First-principles data

compound	space group	case	theory	remark	result
tetragonal Si5C3Ge2	I-4m2	under 6 GPa pressure	PBE	doubtful: the k-mesh, or the interpolation on it, may be too coarse	average DOS within approximately ±0.2 eV of the Fermi level 0.164 states/eV per atom
CuGeSb2Te5	P3m1	-1% uniaxial strain along [1-100]	vdW-DF-C09	-	average DOS within approximately ±0.2 eV of the Fermi level 0.450 states/eV per atom
tetragonal Ag2Y	I4/mmm	-	r2SCAN	-	average DOS within approximately ±0.2 eV of the Fermi level 0.387 states/eV per atom; average Fermi velocity 5.997 10⁵ m/s
rhombohedral titanium aluminide	R-3m	-	WC	-	average DOS within approximately ±0.2 eV of the Fermi level 1.127 states/eV per atom; average Fermi velocity 2.855 10⁵ m/s